Calculated properties

| crystal | space group | case | method | remark | result |
|---|---|---|---|---|---|
| NH3 adsorbed on Mo(321) precovered with 2.4 (Cp) per nm² | - | 1.67 nm² cell | RPBE//rev-vdW-DF2 | the same calculation in rev-vdW-DF2 missed its lab check on clean surfaces; the layer has a lower arrangement that the search missed | chemisorption or physisorption energy (negative if bound) -0.03 eV |
| monoclinic ZrO2 | P21/c | Ca on Zr's site next to Si on Zr's site, in its lowest form at each charge | DFT-HSE06 | not checked against measurements | relaxation volume for q = -2, EF at the VBM 7.6 Å^3; relaxation volume (charge state -2, electron reservoir at the CBM) 8.7 Å^3; dE_f/dε_∥ ((001) biaxial strain, tension positive, charge state -2, EF = E_VBM) -143 meV/%; slope of defect formation energy vs. tensile strain, uniaxial stress along [100], charge -2, Fermi level at the valence band edge -174 meV/% |
| hexagonal La2O3 | - | substitutional F impurity at the O site adjacent to a substitutional Zr impurity at the La site (F_O–Zr_La), charge -1, spin 1/2, on the O site with 6 La at a mean 2.73 Å, about C1 symmetry, nucleus: La with 7 O at 2.31 to 2.78 Å, 6.68 Å from the atom with the most spin | DFT-HSE06 | the cell is far too small for this state | spin-up minus spin-down electron count in the atom's Voronoi cell 0.004 electrons; d-orbital spin population in the atom's PAW sphere 0.002 electrons; atomic f spin population ρf (PAW sphere) 0.002 electrons |
| aqueous cleavage of the Si-Si bond of SiF3-SiH2PH2 (a cluster model of phosphorus-doped silicon) by HF | - | microsolvated by 3 extra waters, 1 mol/L etchant, associative route | PBE0-D3(BJ)/SMD//B3LYP-D4 | this method missed its lab check; the change with temperature is unreliable | common logarithm of the transition-state theory (TST) rate per bond per second in 1 molar etchant at 80 °C -5.2 |
| short-circuited Al(001)/PbTiO3(001)/Al(001) capacitor with a tetragonal P4mm film | - | 16 cation planes thick, ending in TiO2 below and PbO above, fcc Al strained to fit the film, abrupt single-domain model, polarized away from the top interface, planes counted from the interface that the polarization points away from | r²SCAN+rVV10 | not checked against measurements; an electrode reconstructed | out-of-plane polar cation–anion displacement in cation layer 13 0.25 angstrom; out-of-plane polar cation–anion displacement in cation layer 14 0.14 angstrom; out-of-plane polar cation–anion displacement in cation layer 15 0.15 angstrom; out-of-plane polar cation–anion displacement in cation layer 16 -0.01 angstrom |
| non-crystalline In-Zn oxide of metal composition In:Zn = 5:1 | - | O atom (bonded to 3 In at 2.06 to 2.22 Å), quenched structure 7, no defects | DFT-r2SCAN | such values missed their lab check; a learned potential made the glass | ¹⁷O quadrupolar coupling constant C_Q 4.39 MHz; asymmetry parameter η of the electric field gradient tensor 0.70 |
| amorphous In-Ga oxide (In:Ga = 3:1) | - | O atom (neighbours In at 2.22 Å (which has 5 O), In at 2.22 Å (5 O), In at 2.23 Å (5 O), In at 2.25 Å (6 O); 2.55 Å from the defect) at an O vacancy holding one H (charge +1; as H on metal; the missing O was bonded to 4 In; nearest metals In at 2.0 Å, In at 2.2 Å, In at 2.4 Å, In at 2.6 Å and In at 3.3 Å) | HSE06 on r²SCAN geometries | such values missed their lab check; a learned potential made the glass | ¹⁷O quadrupolar coupling constant C_Q -2.15 MHz; asymmetry parameter η of the electric field gradient tensor 0.64 |
| single layer of NbOI2-structured NbOClI with Cl and I alternating on the bridging sites and the metal atoms paired across Cl | - | in a form with the metals paired across the other halogen, from a polar start, on its own relaxed lattice | r²SCAN+rVV10 | not checked against measurements | E_tot − E_tot(polar) 52.89 meV per 8-atom cell |